Compound, System, Functional, Result
Mg in place of Al at the 180° domain wall on (11-20) in wurtzite AlN, "the armchair inversion boundary, charge -1, one defect per 107 Å² of wall", r²SCAN+rVV10, shortest bond distance around Mg at the energetically preferred domain-wall site 2.02 angstrom; Mg Bader charge at the energetically favored wall site 1.69 e; shortest Mg bond length in the preferred domain 2.02 angstrom; Bader charge on Mg in the energetically favoured domain 1.69 e
Mg_Al–O_N complex at the 180° domain wall lying in the (21-30) plane of wurtzite AlN, "an IDB* with a kink every 2½ cells, whose step moves those kinks, charge 0, defect at (0.333, 0.667, 0) and (0.333, 0.667, -0.5) of the non-polar parent's cell, one defect per 82 Å² of wall", r²SCAN+rVV10, shortest bond distance around Mg at the energetically preferred domain-wall site 1.96 angstrom; Mg Bader charge at the energetically favored wall site 1.70 e; shortest bond distance around O at the energetically preferred domain-wall site 1.86 angstrom; O Bader charge at the energetically favored wall site -1.79 e; shortest Mg bond length in the preferred domain 1.99 angstrom; Bader charge on Mg in the energetically favoured domain 1.70 e
Al-site Mg paired with Al-site Hf at the (10-10) 180° domain boundary in AlN (wurtzite), "the zigzag inversion boundary IDB*, charge 0, defect at (0.333, 0.667, 0) and (-0.333, 0.333, -0.5) of the non-polar parent's cell, one defect per 93 Å² of wall", r²SCAN+rVV10, shortest bond distance around Mg at the energetically preferred domain-wall site 2.01 angstrom; Mg Bader charge at the energetically favored wall site 1.69 e; shortest bond distance around Hf at the energetically preferred domain-wall site 2.00 angstrom; Hf Bader charge at the energetically favored wall site 2.33 e; shortest Mg bond length in the preferred domain 2.01 angstrom; Bader charge on Mg in the energetically favoured domain 1.69 e
Mg in place of Zn at the 180° domain wall on (11-20) in wurtzite ZnO, "the armchair inversion boundary, charge 0, one defect per 116 Å² of wall", r²SCAN+rVV10, shortest bond distance around Mg at the energetically preferred domain-wall site 1.94 angstrom; Mg Bader charge at the energetically favored wall site 1.74 e; shortest Mg bond length in the preferred domain 1.95 angstrom; Bader charge on Mg in the energetically favoured domain 1.74 e